DFT results

Within GGA-PBEsol, TiMoN2 [P3m1, No. 156] is found to have a D(E) averaged from about 0.2 eV below to about 0.2 eV above EF of 0.420 states/eV per atom and a mean Fermi velocity ⟨vF⟩ of 2.498 10⁵ m/s.
HfVB2 [Pmn21, No. 31] was studied in GGA-PBEsol, where its D(E) averaged from about 0.2 eV below to about 0.2 eV above EF equals 0.414 states/eV per atom.
A sheet of NbW3Se8 was studied in GGA-PBE (remark: doubtful: the average over energy may be far from the value at the Fermi level itself, and can even change the other way), where its D(E) averaged from about 0.2 eV below to about 0.2 eV above EF equals 0.420 states/eV per atom.
zirconium(IV) sulfide (ZrS2) [P-3m1, No. 164] (fixed TiS2 cell) was studied in LDA, where its D(E) averaged from about 0.2 eV below to about 0.2 eV above EF equals 0.151 states/eV per atom and its mean Fermi velocity ⟨vF⟩ equals 4.828 10⁵ m/s.
TiNbC2 [R-3m] was studied in GGA-PBEsol, where its D(E) averaged from about 0.2 eV below to about 0.2 eV above EF equals 0.316 states/eV per atom, its mean Fermi velocity ⟨vF⟩ equals 6.152 10⁵ m/s, its polarization-averaged intraband plasma energy equals 5.743 eV, its ab-plane unscreened plasma frequency equals 5.702 eV, its intraband plasma frequency ωp (E ∥ c) equals 5.824 eV and its ρ0λ averaged over transport directions equals 9.984 10⁻¹⁶ Ω m².
Within vdW-DF2, Sn2TiN2O [I4/mmm, No. 139] is found to have a D(E) averaged from about 0.2 eV below to about 0.2 eV above EF of 0.342 states/eV per atom.
Within GGA-PBEsol, α-MoB2 [P6/mmm] is found to have a D(E) averaged from about 0.2 eV below to about 0.2 eV above EF of 0.485 states/eV per atom, a mean Fermi velocity ⟨vF⟩ of 6.482 10⁵ m/s, a GH of 171.4 GPa, a polycrystalline Young's modulus (Hill) of 436.3 GPa, an elastic modulus C11 of 610.5 GPa and an elastic modulus C12 of 140.3 GPa. As measured, MoB2 (phase not stated) has a Young's modulus of 569 GPa.
Within r²SCAN, VMoN2 [P-6m2, No. 187] (+2% (0001) biaxial strain, out-of-plane dimension fixed) is found to have a D(E) averaged from about 0.2 eV below to about 0.2 eV above EF of 0.583 states/eV per atom, an E_strain of 17.38 meV per atom and a direction-averaged in-plane stress σip (positive for tension) of 14.36 GPa.